{"compound": "Mg₇PTe₈", "space_group": "P1, No. 1", "system": "pair in the middle configuration", "method": "TPSS", "remark": "doubtful: it includes the strain energy of another functional's geometry", "defect pairing energy (negative when pairing is favourable) [eV]": -0.810}